First-principles data

Zr4Ni2N (1 1 1) [Fd-3m, no. 227] by r²SCAN (remark: on the ZrNi side of (111), with the saddle 0.98 eV below the gas) => Ea(H2O(g) dissociative adsorption, r2SCAN) 0.00 eV
MnFe3Al4 (1 1 0) [I4/mmm, no. 139] by r²SCAN (remark: on the FeAl side of (110), O next to Al, H to Al and Fe) => Ea(H2O(g) dissociative adsorption, r2SCAN) 0.05 eV, r2SCAN activation energy for dissociation of adsorbed H2O 0.50 eV, DFT-r2SCAN transition-state energy for bond cleavage in H2O 0.055 eV
Nb2Cr2C3 (3 1 -1) [C2/m, no. 12] by r²SCAN (remark: on (31−1), with the saddle 0.15 eV below the gas) => Ea(H2O(g) dissociative adsorption, r2SCAN) 0.00 eV
Zr5As2Te4 [C2/m], (20-1) surface by r²SCAN (remark: on (20−1), O next to Zr, H to As and Zr) => Ea(H2O(g) dissociative adsorption, r2SCAN) 0.42 eV, r2SCAN activation energy for dissociation of adsorbed H2O 1.20 eV, DFT-r2SCAN transition-state energy for bond cleavage in H2O 0.421 eV
Sc7As2Te2 (0 1 0) [Imm2, no. 44] by r²SCAN (remark: on the Sc side of (010)) => Ea(H2O(g) dissociative adsorption, r2SCAN) 0.00 eV
Nb7Ni6 [R-3m], (0001) surface by r²SCAN (remark: on the Nb side of (0001), with the saddle 0.56 eV below the gas) => Ea(H2O(g) dissociative adsorption, r2SCAN) 0.00 eV
PrCuGe2 (1 3 1) [Cmcm, no. 63] by r²SCAN (remark: on (131), with the saddle 0.14 eV below the gas) => Ea(H2O(g) dissociative adsorption, r2SCAN) 0.00 eV
Pt4Cu3Ge (1 1 4) [I4/mmm, no. 139] by r²SCAN (remark: on (114), O next to Cu, H to Pt) => Ea(H2O(g) dissociative adsorption, r2SCAN) 0.37 eV, r2SCAN activation energy for dissociation of adsorbed H2O 0.82 eV, DFT-r2SCAN transition-state energy for bond cleavage in H2O 0.37 eV
NpRuGa2 (1 2 0) [P21/m, no. 11] by r²SCAN (remark: on (120), with the saddle 0.34 eV below the gas) => Ea(H2O(g) dissociative adsorption, r2SCAN) 0.00 eV
LaNi2Si (1 3 1) [Cmcm, no. 63] by r²SCAN (remark: on (131), with the saddle 0.66 eV below the gas) => Ea(H2O(g) dissociative adsorption, r2SCAN) 0.00 eV
HfZr4N (1 0 0) [C2/c, no. 15] by r²SCAN (remark: on (100), with the saddle 1.15 eV below the gas) => Ea(H2O(g) dissociative adsorption, r2SCAN) 0.00 eV
Sr3Rh2Sn7 (1 5 1) [Cmmm, no. 65] by r²SCAN (remark: on (151), with the saddle 0.18 eV below the gas) => Ea(H2O(g) dissociative adsorption, r2SCAN) 0.00 eV
La4YTe7 [Cm], (001) surface by r²SCAN (remark: on the first side of (001), with the saddle 0.14 eV below the gas) => Ea(H2O(g) dissociative adsorption, r2SCAN) 0.00 eV
YCu4Ge2 (2 1 1) [P42/mnm, no. 136] by r²SCAN (remark: on (211), with the saddle 0.37 eV below the gas) => Ea(H2O(g) dissociative adsorption, r2SCAN) 0.00 eV
Hf4C3N (01-18) [R-3m, no. 166] by r²SCAN (remark: on (01−18), with the saddle 0.59 eV below the gas) => Ea(H2O(g) dissociative adsorption, r2SCAN) 0.00 eV
Fe5Ni3 (1 1 2) [P4/mmm, no. 123] by r²SCAN (remark: on (112), O next to Fe, H to Fe and Ni) => Ea(H2O(g) dissociative adsorption, r2SCAN) 0.10 eV, r2SCAN activation energy for dissociation of adsorbed H2O 0.70 eV, DFT-r2SCAN transition-state energy for bond cleavage in H2O 0.1 eV